Computed values

## SrMgS2O8 (R-3), (0001) plane strained biaxially by -1.5%
MACE-MPA-0 (machine-learned potential) results
E(ε) − E(0): 2.456 meV/atom
avg. in-plane stress (+ = tension): -2.181 GPa

## Ir4P4Te3S (R3), (0001) plane strained biaxially by -3%
DFT (r2SCAN) results
E(ε) − E(0): 32.82 meV/atom
avg. in-plane stress (+ = tension): -10.30 GPa

## ThCdNAs (R-3m), uniaxially strained by +0.75% along [11-20]
DFT (r2SCAN) results
E(ε) − E(0): 0.454 meV/atom
σ_uniaxial (tensile > 0): 0.921 GPa

## RbGeSbBr6 (P312), uniaxially strained by +2% along [0001], zero transverse strain
DFT (PBEsol) results
E(ε) − E(0): 0.439 meV/atom
σ_uniaxial (tensile > 0): 0.186 GPa

## wurtzite CdSe (P63mc), -0.5% biaxial strain in the (11-20) plane
DFT (r2SCAN) results
E(ε) − E(0): 0.384 meV/atom
avg. in-plane stress (+ = tension): -0.334 GPa

## wurtzite indium(III) phosphide (P63mc), (11-20) biaxial strain, ε∥ = -2.4%, ε⊥ = 0
Vashishta (force field) results
E(ε) − E(0): 13.81 meV/atom
avg. in-plane stress (+ = tension): -3.647 GPa

## C40 vanadium disilicide, applied [11-20]–[1-100] shear of +0.75%
SevenNet-l3i5 (machine-learned potential) results
E(ε) − E(0): 0.174 meV/atom
stress in shear: 0.574 GPa

## Ag2CdGeTe2Se2 (C2), (100) plane strained biaxially by -0.75%
DFT (PBEsol) results
E(ε) − E(0): 0.411 meV/atom
avg. in-plane stress (+ = tension): -0.313 GPa

## Cd4SSe2Te (R3m), (10-10) biaxial strain, ε∥ = +2%, ε⊥ = 0
BEEF-vdW results
E(ε) − E(0): 5.727 meV/atom
avg. in-plane stress (+ = tension): 1.670 GPa

## Ba2Y2O5 (C2/m), uniaxially strained by -1.5% along [100]
DFT (PBEsol) results
E(ε) − E(0): 1.432 meV/atom
σ_uniaxial (tensile > 0): -1.807 GPa

## cubic barium silicide, (001) biaxial strain, ε∥ = +2.4%, ε⊥ = 0
PET-OMat-S (machine-learned potential) results
E(ε) − E(0): 9.802 meV/atom
avg. in-plane stress (+ = tension): 2.359 GPa

## MgHg3S2Te2 (R3m), (0001) plane strained biaxially by -2%
MACE-MPA-0 (machine-learned potential) results
E(ε) − E(0): 6.332 meV/atom
avg. in-plane stress (+ = tension): -1.621 GPa